DFT results

r2SCAN on HSE06 geometries predicts that Sn on Hf's site next to interstitial O in monoclinic HfO2 [P21/c] (charge -1, spin 1/2, about C1 symmetry, nucleus: Hf with 7 O at 2.04 to 2.25 Å, 3.19 Å from the atom with the most spin) (remark: this charge is never the stable one; the isotropic part lacks core polarization) has an A_iso(¹⁷⁷Hf) of -11.0 MHz and a ¹⁷⁷Hf anisotropic hyperfine parameter b (A∥ = a + 2b) of -0.38 MHz.